{"formula": "model structure 3 for the SiO2-on-Si(001) system", "case": "Si atom (bonded to 3 Si at 2.34 to 2.35 Å; 0.0 Å from the defect's centre; 0.7 Å into the Si from the interface) at a Si dangling bond (backed by three Si, a model of the Pb1 centre) (charge -1; 0.7 Å into the Si from the interface) in a stack", "xc": "r2SCAN ΔSCF on HSE06 geometries", "remark": "atoms' shifts narrowly missed their lab check; one small model of the interface; the frozen core made Si's shifts 12% too large in test molecules", "XPS binding-energy shift of Si 2p from the same atom's defect-free value [eV]": -1.64}